crystal, space group, case, method, remark, result
amorphous In-Ga-Zn oxide (In:Ga:Zn = 3:1:2), -, "O atom (neighbours Zn at 2.05 Å (which has 4 O), In at 2.08 Å (5 O), In at 2.13 Å (5 O), Zn at 2.21 Å (4 O); 2.48 Å from the defect) at an O vacancy (charge +2; the missing O was bonded to 2 In and 1 Zn; nearest metals Zn at 2.2 Å, In at 2.3 Å, In at 2.4 Å, Zn at 2.7 Å and In at 3.0 Å)", LAK on r2SCAN geometries, such values missed their lab check; a learned potential made the glass; includes a lasting rearrangement of the glass, C_Q (e²qQ/h) of ¹⁷O -2.36 MHz; ηQ 0.56
monoclinic ZrO2, P21/c, "scandium on the zirconium site (Sc_Zr), net magnetization 1 μB (q = 0), 0 μB (q = -1)", DD-r2SCAN, "the same atoms are lower as another defect; the host also self-traps holes; from an extrapolated curve; such barriers missed their lab check, and real ones can be far lower", "ΔEb for hole capture, q = -1 (classical, from potential energy curves along the configuration coordinate) 0.00 eV; Marcus activation energy for hole capture by the defect in charge state -1 0.01 eV"